Simulation summary

Within DFT-HSE06, C8H8CuN6O4 [No. 14] is found to have a calculated direct band gap of 2.57 eV. Within DFT-HSE06, Bi3O2F5 [Pnma] is found to have a calculated direct band gap of 4.72 eV, a calculated band gap including spin-orbit coupling of 4.21 eV and a calculated min. direct gap (incl. SOC) of 4.29 eV. Within DFT-HSE06, CsRbGa3 [No. 139] is found to have a calculated direct band gap of 0.45 eV, a calculated band gap including spin-orbit coupling of 0.25 eV and a calculated min. direct gap (incl. SOC) of 0.43 eV. Within DFT-HSE06, RbCoHfS3 [No. 11] is found to have a calculated direct band gap of 1.35 eV and a calculated band gap including spin-orbit coupling of 1.23 eV. Within DFT-HSE06, CaIr4In2Sn4 [I-42m] is found to have a calculated direct band gap of 0.45 eV and a calculated band gap including spin-orbit coupling of 0.00 eV. Within r²SCAN+rVV10, Rb2PdP2 [No. 63] is found to have a calculated direct band gap of 1.28 eV. C5H13NO7 [No. 4] was studied in DFT-HSE06, where its calculated direct band gap equals 6.45 eV and its calculated band gap including spin-orbit coupling equals 6.33 eV. CsAuThTe3 [No. 63] was studied in DFT-HSE06, where its calculated direct band gap equals 1.58 eV, its calculated band gap including spin-orbit coupling equals 1.44 eV and its calculated min. direct gap (incl. SOC) equals 1.45 eV. AgCuMgF6 [No. 163] was studied in DFT-HSE06, where its calculated direct band gap equals 1.20 eV. Ag2NiPdF6 [P-1] was studied in DFT-HSE06, where its calculated direct band gap equals 2.99 eV. Li2CaZrF8 [No. 82] was studied in DFT-HSE06, where its calculated direct band gap equals 8.59 eV and its calculated band gap including spin-orbit coupling equals 8.55 eV. Within DFT-HSE06, C22H36N2O8S2 [P-1] is found to have a calculated direct band gap of 3.97 eV and a calculated band gap including spin-orbit coupling of 3.97 eV. NdGdS3 [No. 63] was studied in DFT-r2SCAN (remark: 4f levels left out), where its calculated direct band gap equals 1.27 eV. Within DFT-HSE06, 6H-Ba3YRu2O9 is found to have a calculated direct band gap of 1.72 eV. Within DFT-HSE06, cobalt(II) niobate [No. 12] is found to have a calculated direct band gap of 2.78 eV. Within GW (G₀W₀@r²SCAN), ZnInAlO4 [Cmcm] is found to have a calculated direct band gap of 4.22 eV, a Z_VBM of 0.77, a spectral weight of the quasiparticle peak at the CBM of 0.84, a calculated band gap including spin-orbit coupling of 4.04 eV and a calculated min. direct gap (incl. SOC) of 4.22 eV. K2TiHF7 [No. 11] was studied in DFT-HSE06, where its calculated direct band gap equals 7.22 eV and its calculated band gap including spin-orbit coupling equals 7.21 eV. C26H40P2 [No. 2] was studied in DFT-HSE06, where its calculated direct band gap equals 4.46 eV and its calculated band gap including spin-orbit coupling equals 4.46 eV. Within DFT-HSE06, Ba3PaPu2O9 [No. 12] is found to have a calculated direct band gap of 0.92 eV. Within DFT-HSE06, SrCuScSe3 [No. 62] is found to have a calculated direct band gap of 1.46 eV and a calculated band gap including spin-orbit coupling of 1.44 eV. LiAmO2 [No. 62] was studied in DFT-HSE06, where its calculated direct band gap equals 2.63 eV. C26H30Co2N16O6 [P-1] was studied in DFT-HSE06, where its calculated direct band gap equals 2.11 eV. RbLiYI5 [No. 15] was studied in r²SCAN+rVV10, where its calculated direct band gap equals 3.37 eV and its calculated band gap including spin-orbit coupling equals 3.09 eV. Within DFT-HSE06, Rb2InBr5 [I4mm] is found to have a calculated direct band gap of 3.64 eV and a calculated band gap including spin-orbit coupling of 3.43 eV. Within r²SCAN+rVV10, BaPaS3 [No. 62] is found to have a calculated direct band gap of 0.76 eV and a calculated band gap including spin-orbit coupling of 0.54 eV. Within DFT-HSE06, CuRhS2 [No. 160] is found to have a calculated direct band gap of 1.64 eV and a calculated band gap including spin-orbit coupling of 0.99 eV. C7H3NF2 [No. 2] was studied in DFT-HSE06, where its calculated direct band gap equals 4.58 eV and its calculated band gap including spin-orbit coupling equals 4.48 eV. BaAgB3S6 [No. 9] was studied in DFT-HSE06, where its calculated direct band gap equals 3.43 eV and its calculated band gap including spin-orbit coupling equals 3.30 eV. TlPuCl6 [No. 148] was studied in DFT-HSE06 (remark: HSE06's gap comes out well under the semilocal one, so its electrons may have settled in another state), where its calculated direct band gap equals 0.38 eV. LaTa2O5N [No. 4] was studied in DFT-HSE06, where its calculated direct band gap equals 3.78 eV, its calculated band gap including spin-orbit coupling equals 3.63 eV and its calculated min. direct gap (incl. SOC) equals 3.76 eV. Within DFT-HSE06, RaAlH5 [Pna21] is found to have a calculated direct band gap of 4.00 eV, a calculated band gap including spin-orbit coupling of 3.76 eV and a calculated min. direct gap (incl. SOC) of 4.00 eV. Within DFT-HSE06, Am2O2(SO4) [No. 15] is found to have a calculated direct band gap of 2.52 eV.